DFT results

ScSiSe₃ [R-3], N at the Se position, at the chemical potential limit most favorable to the defect by r²SCAN+rVV10 with HSE06 band edges (remark: further charges may be stable) -> formation energy at the VBM for charge state +1 2.08 eV, formation energy at the VBM for charge state -1 3.79 eV
WMoS4 [P-6m2], F on S's site, site 2g at 0 0 0.38, in the growth that favours it most by r²SCAN+rVV10 with HSE06 band edges -> defect formation energy with EF halfway between the VBM and CBM 1.42 eV
(Ba₀.₇₅Sr₀.₂₅)₂ZnWO₆ [Fm-3m], random solid solution by HSE06 hybrid DFT -> L-valley energy gap measured from the VBM 4.91 eV
wurtzite AlN [P63mc], O on N's site next to a vacancy of N by HSE06 hybrid DFT (remark: O_N–v_N(+4) may not be converged) -> pairing energy (> 0 is attractive) for O_N¹⁺ + Va_N³⁺ -> (O_N–Va_N)⁴⁺ -1.34 eV
(110) Ba₃P₂O surface [Pbam], terminated by 2 Ba, with P beneath, from the bulk band edges by HSE06 hybrid DFT -> ionization energy 1.9 eV
InSbS₃ [Pnma], vanadium at the In position, at the chemical potential limit most favorable to the defect by r²SCAN+rVV10 with HSE06 band edges -> defect formation energy with EF halfway between the VBM and CBM 0.42 eV
monoclinic HfO2 [P21/c], F on O's site next to Lu on Hf's site by r2SCAN meta-GGA -> pairing energy (> 0 is attractive) for F_O¹⁺ + Lu_Hf¹⁻ -> (F_O–Lu_Hf)⁰ 0.49 eV
Bi₂TeS₂ [R3m], Fe at the Bi position, 3a site at (0, 0, 0) by r²SCAN+rVV10 with HSE06 band edges -> ZPL (h⁺ capture at q = -1) 0.88 eV, relaxation energy for hole capture in charge state -1 0.17 eV, average vibrational quantum for hole capture by a center of charge -1 21 meV, Huang–Rhys factor (lower bound) for hole capture in the -1 charge state 8.3, classical energy barrier for hole capture by multiphonon emission at charge -1 0.74 eV, vertical emission energy for radiative hole capture by the -1 state 0.71 eV
PdSeO₃ [C2/m], Li interstitial by r²SCAN+rVV10 with HSE06 band edges (remark: further charges may be stable) -> number of unpaired spins in charge state +1 0.00, number of unpaired spins in charge state 0 1
(01-120) CdGa₄Sb₄Se surface [R3m], Se-terminated, with CdGa₄Sb₄ beneath, from the bulk band edges by r²SCAN+rVV10 -> EA 4.3 eV
(001) NbPt₃ surface [Pmmn], terminated by 2 Pt, with NbPt beneath by r2SCAN meta-GGA -> workfunction 5.2 eV
Mg2CdTe3 [Cc], (101) surface, ending in Mg2CdTe3 over Mg2CdTe3, from the bulk band edges by r²SCAN+rVV10 -> ionization energy 6.0 eV
(110) Cu₂HgSiSeS₃ surface [Cm], terminated by a half-occupied layer of Hg, with Se beneath, from the bulk band edges by r2SCAN meta-GGA -> EA 4.3 eV
CsOH [Pnma], native H interstitial by HSE06 hybrid DFT -> E(1-/1+) - E_VBM 3.88 eV, E_CBM - E(1-/1+) 1.54 eV
(101) CaYRh₂Ga surface [Imm2], Ga-terminated, with Y beneath by r2SCAN meta-GGA -> workfunction 3.6 eV
Nd(SO₄)(OH) [P2₁/c], vacant H site, at the chemical potential limit most favorable to the defect by r²SCAN with HSE06 band edges -> formation energy at the VBM for charge state +1 0.34 eV, formation energy at the VBM for charge state 0 1.59 eV, formation energy at the VBM for charge state -1 3.94 eV